* gas-phase dissociative electron attachment e⁻ + BBr3(NHMe2) → BBr3⁻ + HNMe2: PBE0-D3(BJ)//ωB97X-D3(BJ) (remark: not checked against measurements) 0 K thermochemical limit for the reaction 0.51 eV
* 5 Ti(CH3)Cl3 (g) + 27 SiHCl3 (g) → Ti5Si3 (s) + 24 SiCl4 (g) + 11 H2 (g) + 5 CH4 (g): optB88-vdW//rev-vdW-DF2 (remark: this method missed its lab check, putting depositions too far uphill) ΔE_elec of reaction -1.21 eV, free energy change of the reaction at 200 °C, 1 bar of each gas -2.38 eV, free energy change of the reaction at 300 °C, 1 bar of each gas -2.62 eV, free energy change of the reaction at 400 °C, 1 bar of each gas -2.86 eV
* Co(CH3NC(CH3)NCH2)(Me-amd)* → Co(Me-amd)* + CH3NC(CH3)NCH2* on the Co/Si-terminated CoSi2(110) surface, Me-amd: N,N'-dimethylacetamidinate: RPBE//rev-vdW-DF2 activation energy (Ea) relative to the adsorbed reactant state 0.07 eV
* non-crystalline Ga2O3, O atom (bonded to 3 Ga; 3.60 Å from the defect) at an O vacancy holding one H (charge +1; as H on metal; the missing O was bonded to 3 Ga; nearest metals Ga at 1.9 Å, Ga at 2.1 Å, Ga at 2.1 Å, Ga at 3.0 Å and Ga at 3.2 Å): r2SCAN (remark: not checked against measurements; a learned potential made the glass; without the cell's charged background, about 0.2 eV higher per unit of positive charge; with the core hole its sign may differ) initial-state O 1s binding energy relative to the average for oxygen in the defect-free film -0.43 eV, O 1s BE shift (initial state only, same atom, defective minus pristine) -0.02 eV
* amorphous 5:1:3 indium-gallium-zinc oxide, O atom (bonded to 2 In and 2 Zn; 2.80 Å from the defect) at an O vacancy (charge +2; the missing O was bonded to 2 In and 2 Zn; nearest metals In at 2.1 Å, Zn at 2.4 Å, In at 2.6 Å, Zn at 2.8 Å and Zn at 2.8 Å): LAK on r²SCAN geometries (remark: such values missed their lab check; a learned potential made the glass; includes a lasting rearrangement of the glass) ¹⁷O NMR quadrupolar coupling parameter C_Q 2.07 MHz
* rocksalt MgO, Mg-site Ag, total spin moment of 1 μB in the +2 charge state and 2 μB in the +1 charge state: r2SCAN (remark: one charge would lose its carrier to a band; such values missed their lab check) effective phonon energy ħΩ in charge state +2, along the +2/+1 configuration coordinate 55 meV, Franck–Condon shift dFC in charge state +1, from the geometry of charge state +2 1.08 eV, SHR in charge state +1, from the geometry of charge state +2 15, effective phonon energy ħΩ in charge state +1, along the +2/+1 configuration coordinate 63 meV, emission FWHM at 0 K for electron capture in charge state +2 0.70 eV
* cubic GaP, Cd-vacancy pair (Cd_{Ga}–V_{Ga}), charge state -2: r2SCAN Bader atomic charge at a single P site (distance to defect centre: 1.5 Å) -0.50 e, mean Bader charge on 2 P atoms at 2.8 Å from the defect centre -0.72 e, mean Bader charge on 2 P atoms at 3.2 Å from the defect centre -0.81 e, mean Bader charge on 2 Ga atoms at 3.3 Å from the defect centre 0.76 e, mean Bader charge on 2 Ga atoms at 3.4 Å from the defect centre 0.78 e, Bader atomic charge at a single P site (distance to defect centre: 3.4 Å) -0.52 e
* HfO2 + 18.8 at.% Eu (cation basis), orthorhombic Pbca, antipolar, with 4.69% of O sites empty to balance the dopant charge, fully relaxed Hf26Eu6O61 supercell, one special quasi-random structure: PBEsol (remark: not checked against measurements; the polar phase is strongly distorted; a more distorted form of the stress-free polar phase is lower; a more distorted form of the stress-free antipolar phase is lower) relative energy with respect to the ferroelectric Pca2_1 phase -24.3 meV per formula unit
* Ir(100) + 20.4 O/nm² (adsorbed on the bare surface), 1.18 nm² supercell: r²SCAN+rVV10 (remark: a rebuilt layer, which a real surface needn't reach; r2SCAN+rVV10's magnetism here may be an artefact; this coverage is unstable against its neighbours, or a lower structure was missed) q_O from Bader charge analysis, averaged over added O with 2 Ir in the first coordination shell -0.76 e, mean O-Ir bond distance for added O coordinated to 2 Ir 1.909 Å
* clean (110) surface of molybdenum, band of the symmetric Mo-C stretch of CH3 bonded to three Mo (one mode per cell) at the reacting site after the step InMe3 → InMe2* + Me*, 1.1 nm² surface cell: PBEsol (remark: not checked against measurements; the product may have lower forms) IR band intensity per simulation cell (electric field along the surface normal) 0.1 km/mol
* monoclinic HfO2 in P21/c, Sr-Li pair (Sr_{Hf}–Li_{i}), charge 0, spin 1/2, about C1 symmetry, nucleus: O with 3 Hf at 2.03 to 2.13 Å, 2.77 Å from the atom with the most spin: PBEsol on HSE06 geometries (remark: this charge is never the stable one; the sign means little, as η is near 1) ¹⁷O CQ -0.54 MHz
* slab of Si(110) whose top-layer atoms are each capped with one H, etch step (*Si)SiF3 → *SiF + SiF2(g) (SiF2 leaving; once the site has reacted with 2 HF), cell area 1.25 nm²: r²SCAN+rVV10 (remark: may include the relief of strain in an etched pit) change in outward dipole moment per cell after the reaction step and removal of any gaseous product, relative to the surface before the step 0.12 e Å
* 4H-SiC in P63mc, As-Cl pair (As_{Si}–Cl_{C}), 4H polytype, charge +1, spin 1/2, on the hexagonal site of C and the hexagonal site of Si, about Cs symmetry, nucleus: C with 4 Si at 1.86 to 1.89 Å, 4.39 Å from the atom with the most spin, mean of 2 alike: HSE06 smallest-magnitude principal component of the carbon-13 HFC tensor 22.9 MHz, A(¹³C) principal value (second largest in magnitude) 23.0 MHz, ¹³C hyperfine tensor eigenvalue with the largest absolute value 26.1 MHz, core spin-polarisation contribution to the ¹³C Fermi contact term -0.46 MHz
* hexagonal IrAl3 in P63/mmc, suspended 1.35 nm diameter [2-1-10]-oriented nanowire, wire stoichiometry Al30Ir10, 40 atoms in the 1D unit cell: r2SCAN (remark: this method missed its lab check on elements' work functions) electron work function 4.49 eV
* baddeleyite (ZrO2), C-Ca pair (C_{O}–Ca_{Zr}), charge +4, at a 3-fold site of O, C1 symmetry, local vibrational mode: the 3rd highest of 4, mostly of atoms other than the defect's C: r2SCAN (remark: its lab check passed, but had no case like this) ω_harm 1103 cm-1
* amorphous Ga-Zn mixed oxide with a molar Ga-to-Zn ratio of 5:1, Ga atom (bonded to 5 O at 1.80 to 2.29 Å), undefected host, quenched structure no. 3: r²SCAN with semicore states (remark: such values missed their lab check; a learned potential made the glass) ⁷¹Ga quadrupole coupling C_Q (eQV_zz/h) 29.6 MHz